Ag$_{2}$GaInSe$_{2}$Te$_{2}$ [C2], Sb$_{\mathrm{Se}}$ center, 1-in-8 replacement; PBEsol (remark: doubtful); substitution energy 1.3 eV
MoPt$_{2}$Si$_{3}$ [Pmc2$_{1}$], W$_{\mathrm{Mo}}$ center, 1-in-4 replacement; r2SCAN; substitution energy 0.6 eV
Cs2NaWF6 [Fm-3m], Rb substituting for Cs, 1 in 6; PBEsol; substitution energy 0.1 eV
NaAg2TlSe2 [P-3m1], Br substituting for Se, 1 in 18; PBEsol (remark: doubtful); substitution energy 0.0 eV
Al$_{5}$As$_{3}$Sb$_{2}$ [Cm], Bi$_{\mathrm{Sb}}$ center (site 1 of 2), 1-in-6 replacement; PET-MAD-S 1.6 (machine-learned potential); substitution energy 0.6 eV
Ni$_{5}$SiZr [P4/mmm], Pt$_{\mathrm{Ni}}$ center (12-fold site), 1-in-20 replacement; r2SCAN; substitution energy -0.9 eV
Hg$_{2}$SeTe$_{4}$Zn$_{3}$ [Cm], Sb$_{\mathrm{Te}}$ center (site 3 of 4), 1-in-12 replacement; mBEEF (remark: doubtful: it includes the strain energy of another functional's geometry); substitution energy 1.3 eV
Ti5Ge2Bi [Fmmm], As substituting for Ge, 1 in 8; r2SCAN; substitution energy -0.8 eV